At the rev-vdW-DF2//r2SCAN+rVV10 level, the etch step (*Si)GeF3 + F2(g) → *SiF + GeF4(g) (F2 breaking the last Ge-Si back bond; once the site has reacted with 2 F2; Ge in place of the reacting Si atom) on Si(100)(2×1)-F, one F atop each dimer atom (1.18 nm² cell) (remark: not checked against measurements) shows a binding energy of the reactant on the surface before reaction (negative if bound) of -0.07 eV and an energy change of reaction, separated reactants to products after desorption of -5.92 eV.
At the HSE06-D3(BJ)//r2SCAN+rVV10 with a ωB97M-V cluster correction level, the etch step (*O)3SnF + HCl(g) → (*O)2SnClF···*OH (HCl adding across the Sn-O back bond; Sn in place of the reacting Si atom) on (101)-oriented α-cristobalite SiO2 with 4.9 single surface silanol groups per square nanometer (1.63 nm² cell) (remark: not checked against measurements) shows an initial-state adsorption energy E_ad (negative for binding) of -0.48 eV and an energy change on forming the product from the separated reactants of -1.02 eV.